Calculated properties

* ordered AlP0.5As0.5 (R3m): DFT (PBEsol) lowest optical-branch frequency at the BZ center (negative for an imaginary mode) 85.14 cm-1, relative permittivity εr (electronic contribution, averaged over directions) 8.903
* ordered In0.625Al0.375N (C2/m), -0.5% biaxial strain in the (010) plane: DFT (PBEsol) volume per atom 11 Å³ per atom
* high quartz (SiO2), -2.4% biaxial strain in the (10-10) plane: rigid-ion Morse (force field) strain energy 10.86 meV/atom, direction-averaged in-plane stress σip (positive for tension) -5.290 GPa
* intermetallic Ag3Cu3Sn2 (Pm), -1% uniaxial strain along [001]: PBE+D3(BJ) density of states within about 0.2 eV of the Fermi energy 0.258 states/eV per atom
* intermetallic Co2PtRh (Cmmm): DFT (PBE) net magnetization 1.2 μB per atom
* TaNS (C2/m): SevenNet-l3i5 (machine-learned potential) (remark: doubtful: it relaxed to a cell whose proportions differ from the given one's by over 8%) volume per atom 20 Å³ per atom
* Pr2CdTiO6 (praseodymium cadmium titanium oxide) (Fm-3m): DFT (PBE) net magnetization 0.4 μB per atom
* ZrSe2, sheet: HSEsol ionization potential (IP) 6.1 eV